When YSn3Sb4 in Pm-3m is calculated with vdW-DF2, the density of states within about 0.4 eV of the Fermi energy is 0.753 states/eV per atom and the highest Gamma-point phonon wavenumber of the calculated cell is 128.5 cm^-1. We ran r²SCAN on orthorhombic SrCaGe<sub>2</sub> in Amm2, #38 and found that its density of states within about 0.4 eV of the Fermi energy is 0.354 states/eV per atom, its highest Gamma-point phonon wavenumber of the calculated cell is 202.6 cm^-1 and its E<sub>mix</sub> (ref. SrGe and CaGe, both Cmcm) is 13.24 meV atom⁻¹. When orthorhombic Zr<sub>2</sub>SeS in Imma, #74 is calculated with vdW-DF3-opt1, the density of states within about 0.4 eV of the Fermi energy is 0.622 states/eV per atom. When HfZr5Rh4Cu2 in I4mm (+4.5% biaxial strain in the (110) plane, other dimensions held) is calculated with GGA-PBEsol, the density of states within about 0.4 eV of the Fermi energy is 0.925 states/eV per atom, the E(ε) − E(0) is 65.39 meV atom⁻¹ and the direction-averaged in-plane stress σ<sub>ip</sub> (positive for tension) is 12.40 GPa. We ran AM05 on orthorhombic YZrP in Fmmm, #69 and found that its density of states within about 0.4 eV of the Fermi energy is 0.804 states/eV per atom. When hexagonal NbW<sub>4</sub>MoC<sub>6</sub> in P-6m2, #187 is calculated with GGA-PBEsol, the density of states within about 0.4 eV of the Fermi energy is 0.273 states/eV per atom, the Voigt–Reuss–Hill shear modulus is 253.7 GPa, the Young's modulus (Voigt–Reuss–Hill average) is 622.4 GPa, the c<sub>11</sub> is 665.8 GPa, the c<sub>12</sub> is 237.3 GPa and the c<sub>13</sub> is 175.6 GPa. When tetragonal MnPtO<sub>4</sub> in I4<sub>1</sub>md, #109 is calculated with PBEsol+SOC (remark: not the ground state), the density of states within about 0.4 eV of the Fermi energy is 0.372 states/eV per atom, the maximum local spin moment is 2.594 μB and the magnitude of the largest atomic orbital magnetic moment is 0.017 μB. When La3InC in Pm-3m is calculated with r²SCAN, the density of states within about 0.4 eV of the Fermi energy is 0.634 states/eV per atom and the highest Gamma-point phonon wavenumber of the calculated cell is 386.1 cm^-1. When monoclinic CaIn<sub>4</sub>BiSb in Cm, #8 is calculated with GGA-PBEsol, the density of states within about 0.4 eV of the Fermi energy is 0.483 states/eV per atom, the Voigt–Reuss–Hill shear modulus is 8.34 GPa, the Young's modulus (Voigt–Reuss–Hill average) is 23.47 GPa, the highest Gamma-point phonon wavenumber of the calculated cell is 164.4 cm^-1, the E<sub>mix</sub> (ref. CaIn<sub>4</sub>Bi<sub>2</sub> and CaIn<sub>4</sub>Sb<sub>2</sub>, both C2/m) is 2.972 meV atom⁻¹ and the Hill-averaged Poisson ratio is 0.406. We ran r²SCAN on monoclinic Ti<sub>6</sub>Al<sub>3</sub>C<sub>2</sub>N in Cm, #8 (+1.2% biaxial strain parallel to (010)) and found that its density of states within about 0.4 eV of the Fermi energy is 0.434 states/eV per atom, its E(ε) − E(0) is 4.194 meV atom⁻¹ and its direction-averaged in-plane stress σ<sub>ip</sub> (positive for tension) is 3.960 GPa. We ran AM05 on monoclinic Al4As4GaInN2 in #8 and found that its density of states within about 0.4 eV of the Fermi energy is 0.083 states/eV per atom. We ran r2SCAN+SOC on Ta3VSn4 in Amm2 and found that its density of states within about 0.4 eV of the Fermi energy is 0.677 states/eV per atom.